First-principles data

| formula | symmetry | theory | result |
|---|---|---|---|
| CoSbO2Br | P21/m | r²SCAN+U+rVV10 | distance to the next valence band of its spin 0.77 eV |
| C16H40CuN14 | I4/m | r²SCAN+rVV10 | distance to the next valence band of its spin 0.75 eV; distance to the valence top of the other spin 0.62 eV |
| HgNiO2 | R-3m | r²SCAN+U | distance to the next valence band of its spin 0.03 eV |
| C4H12Cl2CoN20 | P4nc | r²SCAN+rVV10 | distance to the next valence band of its spin 0.00 eV |
| CoF3 | C2/c | r²SCAN+U | distance to the next valence band of its spin 0.26 eV |
| Ba2PrRuO6 | Fm-3m | r2SCAN | distance to the next valence band of its spin 0.24 eV |
| FeOF | P41212 | r²SCAN+U | distance to the next valence band of its spin 0.16 eV |
| Fe2B2O5 | P1 | r²SCAN+U | distance to the next valence band of its spin 0.34 eV |
| Ag2CrF5 | Immm | r²SCAN+U | distance to the next valence band of its spin 0.05 eV |
| Na3Fe3(PO4)4 | C2/c | r²SCAN+U | distance to the next valence band of its spin 0.01 eV |
| Mn3SnO8 | R-3m | r²SCAN+U | distance to the next valence band of its spin 0.07 eV |
| LiCaPuO5 | C2/c | r2SCAN | distance to the next valence band of its spin 0.20 eV |